Calculated properties

tetragonal Hf₄CN₃ [I4/mmm, No. 139], B substitutional on N (site 2 of 2), 6.67% B doping; revTPSS; density of states within about 0.4 eV of the Fermi level: 0.232 states/eV per atom
β-niobium subnitride; PBE; density of states within about 0.4 eV of the Fermi level: 0.436 states/eV per atom
rhombohedral LiOs₂CuO₆ [R32, No. 155]; PBE; density of states within about 0.4 eV of the Fermi level: 0.643 states/eV per atom
orthorhombic Zr₂NbCN₂ [Imm2, No. 44], O substitutional on N (site 1 of 2), 25% O doping; r2SCAN+rVV10; density of states within about 0.4 eV of the Fermi level: 0.387 states/eV per atom
hexagonal Ti₄AlGeC₂ [P6̄m2, No. 187], with -1.2% equibiaxial strain parallel to (0001) in the ordered crystal's frame; PBE; density of states within about 0.4 eV of the Fermi level: 0.407 states/eV per atom
rhombohedral Li₂CdSnGe₂ [R3m, No. 160]; PBEsol; density of states within about 0.4 eV of the Fermi level: 0.184 states/eV per atom
orthorhombic Si₆C₅Ge [Pmm2, No. 25], neutral C on the Si site (site 2 of 4), supercell of 48 atoms; r2SCAN; density of states within about 0.4 eV of the Fermi level: 0.065 states/eV per atom
W2MoVS8 [P3m1]; r2SCAN+rVV10; density of states within about 0.4 eV of the Fermi level: 0.102 states/eV per atom; spin polarisation near the Fermi level: -39.65 %; largest spin moment on one atom: 0.963 μB
cubic CoNiAl₂ [Fm3̄m, No. 225]; r2SCAN; density of states within about 0.4 eV of the Fermi level: 0.239 states/eV per atom; spin polarisation near the Fermi level: 27.16 %; largest spin moment on one atom: 1.095 μB
rock-salt ZrN [Fm-3m], neutral Zr vacancy, 54-atom cell; LDA; density of states within about 0.4 eV of the Fermi level: 0.279 states/eV per atom
trigonal Si₆Ge₅Sn [P3m1, No. 156]; GFN1-xTB (tight binding); density of states within about 0.4 eV of the Fermi level: 0.093 states/eV per atom
NbMoAl10 [R-3]; rev-vdW-DF2; density of states within about 0.4 eV of the Fermi level: 0.224 states/eV per atom